According to CAM-B3LYP, UIrGa5 (space group P4/mmm) (remark: doubtful) has a theoretical widest gap near the Fermi level of 1.089 eV and a theoretical gap between filled and empty levels of 1.089 eV.